{"formula": "extra Ir atom in organosilicate glass (SiCOH) whose bridges are one-quarter CH2", "case": "charge -1, Fermi level at mid-gap, mean over cells' lowest sites", "xc": "DD-PBE0 on r2SCAN geometries", "remark": "not checked against measurements; the glass is a bond-switching model", "E_sol (ref. free Ir atom) [eV]": -1.34}
{"formula": "a-In–Ga–Zn–O with cation ratio In:Ga:Zn = 5:1:3", "case": "In atom (bonded to 5 O; 3.36 Å from the defect) at an O vacancy with one H 2.5 Å away (charge -1; as H on metal; the missing O was bonded to 3 In and 1 Zn; the metals nearest to the vacant site are In at 1.6 Å, In at 1.8 Å, Zn at 2.7 Å, In at 2.7 Å and In at 3.3 Å)", "xc": "r²SCAN", "remark": "such values missed their lab check, which had only other elements; a learned potential made the glass; metals trap two of the electrons, and in HSE06 such forms are almost never as stable as charge +1", "quadrupole coupling constant C_Q of ¹¹⁵In [MHz]": -183, "quadrupolar asymmetry": 0.52}
{"formula": "splitting of surface-bound MoOCl4 into adsorbed MoOCl3 and one chlorine adatom on the silicon-terminated (112) face of tetragonal MoSi2 precovered with 7.3 hydrogen atoms per square nanometer", "case": "1.24 nm² cell", "xc": "harmonic transition-state theory on RPBE//rev-vdW-DF2", "remark": "the saddle has no imaginary mode on a rigid slab; the surface itself rearranges; the layer rearranges into a higher form than its reference, and a lower one may exist; any barrier to entering the layer is left out; may be too fast, as any rise to the separated fragments isn't counted", "log10 γ (reaction probability per gas-phase collision with the surface, no blocking by the layer, 300 °C)": -2.4}
{"formula": "AlN(0001) with a 3:4 ratio of adsorbed F to top-layer Al", "case": "surface Al atom (bonded to 3 N, and to N of the adsorbate; 1.6 Å below the adsorbate-free surface's top heavy atom) beside intact adsorbed SiMe3(NMe2), coverage 1.00 per nm²", "xc": "PBEsol ΔSCF on r2SCAN+rVV10 geometries", "remark": "its lab check passed, but had no case like this; the slab has an unscreened polarization field; the slab's own field lowers the top's lines by roughly 0.55 eV against the substrate's; its calibration, in a metal, may not carry over; a bond of the surface opens", "EB(Al 2p3/2) (adsorbate-free surface E_vac = 0, calibrated to one experimental line) [eV]": 80.23}